First-principles data

ZB GaAs, defect pair of a Ga-site vacancy and H at an interstitial site, charge 0, spin 1, about Cs symmetry, nucleus: As with 4 Ga at 2.45 to 2.47 Å, 4.06 Å from the atom with the most spin, mean of 2 alike; PBEsol on HSE06 geometries (remark: the ground state is unsure; not a gapped ground state in this method); ⁷⁵As NQCC 8.29 MHz; net unpaired spin inside the atomic Voronoi polyhedron 0.046 electrons
Ru(0001), with a quarter layer of O in hcp hollows (2×2), surface Ru atom (bonded to 9 Ru, and to Si of the adsorbate; 1.2 Å below the adsorbate-free surface's top heavy atom) beside reacted Si(nPr)Cl3 (split into C3H7ClSi (on O and Ru) and 2 × Cl (on Ru)), coverage 0.99 per nm²; PBEsol ΔSCF on r2SCAN+rVV10 geometries (remark: its lab check passed, but had no case like this; other products may be lower); Ru 3d5/2 core-level binding energy relative to EF (calibrated against one experimental peak) 279.66 eV; XPS chemical shift of Ru 3d5/2 from the substrate component -0.33 eV
corundum (Al2O3), defect pair of C substituting for O and H at an interstitial site, C1 geometry, q = +1; HSE06 at r2SCAN's lattice; bond length r(C–H) in the defect centre 1.077 Å
a-SiO2 with an OH site density of 4.1 sites/nm², reaction O-[C3H9Si]* + InCp → O-In* + [C3H9Si]C5H5 (InCp = (cyclopentadienyl)indium) at a full inhibitor layer of (dimethylamino)trimethylsilane (bound by SiMe3(NMe2) + H* → SiC3H9* + C2H7N; 2.8 per nm²), less one molecule per cell,, A = 1.45 nm² per cell; HSE06-D3(BJ)//r2SCAN+rVV10 (remark: not checked against measurements; one patch of a glass that a learned potential made; the slab has a lower form); energy of the transition state with respect to the separated reactants 2.08 eV; Ea from the adsorbed state 2.74 eV; energy of the adsorbed products relative to the separated reactants 0.36 eV; reaction energy between isolated reactants and isolated products 1.28 eV